{"compound": "trigonal NbMn8Co3", "space_group": "No. 156", "method": "PBEsol", "elastic constant C13 [GPa]": 186.1, "elastic constant C33 [GPa]": 409.1, "elastic constant C44 [GPa]": 102.0, "largest spin moment on one atom [μB]": 1.329, "Poisson's ratio (Hill average)": 0.319, "longitudinal speed of sound in a polycrystal [km/s]": 6.835}